DFT results

compound & space group & case & method & DOS near E$_{F}$ (about ±0.4 eV) [states/eV per atom] \\
\hline
triclinic Al$_{11}$Cu$_{6}$GaIr$_{6}$ & P1, No. 1 & middle pair & r2SCAN & 0.087 \\
trigonal Hf$_{3}$N$_{6}$TaZr$_{2}$ & P3m1, No. 156 & phosphorus-for-nitrogen substitution (site 1 of 6), with 4.17% phosphorus & r2SCAN & 0.279 \\
hexagonal BPt$_{3}$ & P6$_{3}$22, No. 182 & oxygen-for-boron substitution, 1/6 substitution & rSCAN & 0.545 \\
monoclinic NbTe$_{6}$Ti$_{2}$ & C2/m, No. 12 & - & r2SCAN+SOC & 0.559 \\